Computed values

At the PBEsol on r²SCAN+rVV10 geometries level, (Al, P) co-doped anatase TiO2 (1 Al_Ti + 1 P_Ti in 8 f.u.) (minimum-energy configuration among those examined, symmetry P1, at zero applied stress, ideal anatase axes ordered a ≤ b) (remark: not checked against measurements) shows an average titanium Born charge along a of 6.04 e, an average Born effective charge of Ti along the b axis of 5.47 e, an average dynamical effective charge of titanium in the c direction of 5.13 e, an average aluminum Born charge along a of 3.78 e, an average Born effective charge of Al along the b axis of 3.39 e and an average dynamical effective charge of aluminum in the c direction of 3.26 e.
According to ωB97M-V without VV10//ωB97X-D3(BJ), gaseous Ga(OiPr)2 (name: diisopropoxogallium) has a μ_tot of 2.18 D.
At the PBEsol on rescaled r²SCAN geometries level, a free-standing 0.75 nm diameter [111] nanowire of Nb (Im-3m) (7 atoms per repeat, 300 K, current along the wire) (remark: not checked against measurements) shows a conductance in the ballistic limit (Fermi energy shifted by -0.2 eV) of 8.43 G₀, a conductance in the ballistic limit (Fermi energy shifted by -0.1 eV) of 8.90 G₀, a conductance in the ballistic limit (Fermi energy shifted by +0.1 eV) of 9.08 G₀ and a conductance in the ballistic limit (Fermi energy shifted by +0.2 eV) of 9.65 G₀.
At the r2SCAN meta-GGA level, SnSr (Cmcm) (structure optimized with r2SCAN, axes chosen so that b > a > c) shows a mean Fermi velocity vF of 5.30 ×10⁵ m/s.
According to a collision-limit estimate on ωB97M-V//PBE0-D3(BJ), the gas-phase reaction NbCl5(SMe2) → NbCl5 + Me2S (remark: not checked against measurements) has a log10 of the upper limit to the high-pressure-limit rate constant (s⁻¹) at 200 °C of 9.0, a log10 of the upper limit to the high-pressure-limit rate constant (s⁻¹) at 300 °C of 10.6 and a log10 of the upper limit to the high-pressure-limit rate constant (s⁻¹) at 400 °C of 11.7.
According to r2SCAN meta-GGA, Ga on Sn's site next to interstitial H in rutile SnO2 (P42/mnm) (charge 0, atom: Ga with 6 O at 1.89 to 2.24 Å, part of the defect) has a QTAIM atomic charge of Ga in the ground state of 2.00 e.
At the RPBE//rev-vdW-DF2 level, the reaction Pt(acac)* + H* → Pt* + Hacac* on Si-terminated PtSi(011) (axes b < a < c) (Hacac: acetylacetone (enol), acac: acetylacetonate) (remark: the barrier may be far too high, as the path may not begin at the reactant's lowest pose) shows a transition-state energy relative to the separately adsorbed reactants of 1.58 eV.
At the r2SCAN meta-GGA level, an O atom (bonded to 1 Ga and 3 Zn; 3.52 Å from the defect) at an O vacancy (charge +2; the missing O was bonded to 1 In, 1 Ga and 2 Zn; nearest metals Zn at 1.8 Å, In at 2.3 Å, Zn at 2.5 Å, Zn at 3.0 Å and Ga at 3.1 Å) in amorphous indium gallium zinc oxide with an atomic ratio of In:Ga:Zn = 1:1:2 (remark: not checked against measurements; a learned potential made the glass; includes a lasting rearrangement of the glass; without the cell's charged background, about 0.2 eV higher per unit of positive charge; with the core hole its sign may differ) shows an initial-state O 1s core-level shift (CLS) from the mean O binding energy in the defect-free film of 0.50 eV and an O 1s BE shift (initial state only, same atom, defective minus pristine) of 0.32 eV.
At the scalar-relativistic ωB97M-V level, an isolated pair of neutral He and Se atoms (lowest electronic state found, relative to the separate atoms) (remark: not checked against measurements) shows an interaction energy at a separation of 0.07 Å of 8233.2 eV, an interaction energy at a separation of 0.1 Å of 4823.4 eV, an interaction energy at a separation of 0.125 Å of 3360.9 eV, an interaction energy at a separation of 0.15 Å of 2443.3 eV, an interaction energy at a separation of 0.2 Å of 1395.1 eV and an interaction energy at a separation of 0.25 Å of 861.5 eV.
According to transition-state theory on r²SCAN+rVV10, the reaction N-H* + Ru(tmm)(CO)3 → N-Ru(CO)3(tmm·H)* (Ru(tmm)(CO)3 = tricarbonyl(trimethylenemethane)ruthenium) at a full inhibitor layer of butylamine (bound by BuNH2 → C4H11N*; 1.7 per nm²) on amorphous Si3N4 with 4.3 NH2 and 4.3 NH per 100 Å² of surface (supercell area 1.16 nm², p_gas = 10 Pa) (remark: not checked against measurements; a higher saddle may lie on the way; an unconfirmed saddle; its edge-sharing tetrahedra may be unusually reactive; one patch of a glass that a learned potential made; other bonds change too; the product can fall back, so it assumes a further step that takes 1 s; the slab has a lower form; with estimated vibrations) has a log₁₀ of the net reaction rate per surface site (s⁻¹) at 150 °C, side reactions ignored of -7.9, a log₁₀ of the net reaction rate per surface site (s⁻¹) at 250 °C, side reactions ignored of -6.7 and a log₁₀ of the net reaction rate per surface site (s⁻¹) at 350 °C, side reactions ignored of -6.7.
At the HSE06 hybrid DFT level, a dangling bond on nitrogen bridging two silicon atoms, with fluorine introduced, near the interface of a Si4O5N2 film on (001)-oriented Si (z = 3.7 Å into amorphous Si4O5N2, with z = 0 at interface 2) (remark: one site in one model; the site was built around H, so may be tight; a lower structure may be missing; not checked against measurements) shows a binding energy (positive if bound) relative to interstitial F 4.7 Å into the amorphous Si4O5N2 (Fermi level at the VBM of Si) of -0.21 eV, a binding energy (positive if bound) relative to interstitial F 4.7 Å into the amorphous Si4O5N2 (Fermi level at mid-gap of Si) of -1.33 eV and a binding energy (positive if bound) relative to interstitial F 4.7 Å into the amorphous Si4O5N2 (Fermi level at the CBM of Si) of -2.46 eV.
At the r2SCAN meta-GGA level, a free-standing 1.23 nm thick (111) film of CoSi2 (Fm-3m) (12 atomic layers, both faces Si-terminated and cut 0.77 Å above the next Co layer, with 8.2 N atoms/nm² adsorbed in an ordered layer on the top face, 300 K, current along [1-21]) (remark: not checked against measurements; the adsorbed layer is unstable against desorbing as molecules) shows a width-normalised ballistic conductance for a chemical potential shift of -0.2 eV of 11.0 G₀/nm, a width-normalised ballistic conductance for a chemical potential shift of -0.1 eV of 11.5 G₀/nm, a width-normalised ballistic conductance for a chemical potential shift of +0.1 eV of 10.4 G₀/nm and a width-normalised ballistic conductance for a chemical potential shift of +0.2 eV of 9.34 G₀/nm.